According to DFT (PBEsol), ZrTi2N3 in I4/mmm, tetragonal has a cell parameter a of 3.079 Å, a cell parameter along the c axis of 13.02 Å, a ρ_calc of 6.162 g/cm^3 and an average nearest-neighbor distance of 2.086 Å.